Computed values

- monoclinic (P21/c) HfO2 with La on 6.25% of the cation sites and F on 3.12% of the anion sites, stress-free, one quasi-random Hf30La2O62F2 cell: PBEsol (remark: not checked against measurements) mean optical permittivity 4.86
- t-phase ZrO₂ (P42/nmc) with 6.25% Gd (cation-site basis) and 1.56% compensating O vacancies (O-site basis), in-plane cell vectors of the polar phase's (001) plane scaled by 0% biaxial strain, own orientation of lowest energy, one special quasi-random Zr₃₀Gd₂O₆₃ cell: r2SCAN (remark: not checked against measurements) mean optical permittivity 4.99
- gadolinium-doped Hf₀.₅Zr₀.₅O₂, monoclinic P21/c polymorph, 12.5% cation-site substitution, 3.12% of O sites vacant as compensation, σ = 0, single SQS configuration, Hf₁₄Zr₁₄Gd₄O₆₂: PBEsol (remark: not checked against measurements) mean optical permittivity 4.99
- monoclinic (P21/c) HfO2 with Ce on 3.12% of the cation sites, stress-free, one quasi-random Hf31CeO64 cell: r2SCAN (remark: not checked against measurements) mean optical permittivity 4.61
- thulium-doped HfO₂, monoclinic P21/c polymorph, 12.5% cation-site substitution, 3.12% of O sites vacant as compensation, σ = 0, single SQS configuration, Hf₂₈Tm₄O₆₂: LDA (remark: not checked against measurements) mean optical permittivity 4.84
- monoclinic (P21/c) ZrO2 with Ti on 9.38% of the cation sites, stress-free, one quasi-random Zr29Ti3O64 cell: LDA (remark: not checked against measurements) mean optical permittivity 5.49
- t-phase HfO₂ (P42/nmc) with 6.25% Gd (cation-site basis) and 1.56% compensating O vacancies (O-site basis), in-plane cell vectors of the polar phase's (111) plane scaled by -1% biaxial strain, own orientation of lowest energy, one special quasi-random Hf₃₀Gd₂O₆₃ cell: r2SCAN (remark: not checked against measurements; the tetragonal cell is distorted, and is tetragonal only on average) mean optical permittivity 4.67
- tetragonal Hf₀.₅Zr₀.₅O₂ in P42/nmc with non-compensating O vacancies at 3.12% of the O sites, in-plane cell vectors of the polar phase's (111) plane scaled by -2% biaxial strain, own orientation of lowest energy, one special quasi-random Hf₁₆Zr₁₆O₆₂ cell: LDA (remark: not checked against measurements) mean optical permittivity 5.99
- Hf₀.₅Zr₀.₅O₂ (polar orthorhombic, Pca2_1) co-doped with Gd on 12.5% and Ti on 6.25% of cation sites, with charge-compensating vacancies on 3.12% of the O sublattice, σ = 0, single SQS configuration, Hf₁₃Zr₁₃Gd₄Ti₂O₆₂: r2SCAN (remark: not checked against measurements; the polar phase is strongly distorted) mean optical permittivity 4.84
- monoclinic P21/c ZrO₂ co-doped with Mg (3.12%) and W (3.12%) on the cation sublattice, σ = 0, single SQS configuration, Zr₃₀MgWO₆₄: PBEsol (remark: not checked against measurements) mean optical permittivity 5.34
- monoclinic P21/c Hf₀.₅Zr₀.₅O₂ doped with 18.8% Si on the cation sites, σ = 0, single SQS configuration, Hf₁₃Zr₁₃Si₆O₆₄: r²SCAN+rVV10 (remark: not checked against measurements; the monoclinic phase is strongly distorted) mean optical permittivity 4.47
- Ga,Ta-codoped polar orthorhombic Hf₀.₅Zr₀.₅O₂ (Pca2₁) with 3.12% Ga and 3.12% Ta on the cation sites, σ = 0, single SQS configuration, Hf₁₅Zr₁₅GaTaO₆₄: HSE06 (remark: not checked against measurements) mean optical permittivity 4.56
- tetragonal (P42/nmc) HfO2 with Lu on 6.25% of the cation sites and compensating vacancies on 1.56% of the O sites, stress-free, one quasi-random Hf30Lu2O63 cell: PBEsol (remark: not checked against measurements) mean optical permittivity 5.13
- tetragonal polymorph of ZrO₂ (P42/nmc) with cerium replacing 12.5% of the host cations, in-plane cell vectors of the polar phase's (111) plane scaled by +2% biaxial strain, own orientation of lowest energy, one special quasi-random Zr₂₈Ce₄O₆₄ cell: LDA (remark: not checked against measurements) mean optical permittivity 5.86
- monoclinic P21/c Hf₀.₅Zr₀.₅O₂ co-doped with Y (12.5%) and Nb (12.5%) on the cation sublattice, σ = 0, single SQS configuration, Hf₁₂Zr₁₂Y₄Nb₄O₆₄: r2SCAN (remark: not checked against measurements) mean optical permittivity 4.81
- t-phase ZrO₂ (P42/nmc) with 6.25% Mg (cation-site basis) and 3.12% compensating O vacancies (O-site basis), in-plane cell vectors of the polar phase's (111) plane scaled by 0% biaxial strain, own orientation of lowest energy, one special quasi-random Zr₃₀Mg₂O₆₂ cell: PBEsol (remark: not checked against measurements) mean optical permittivity 5.38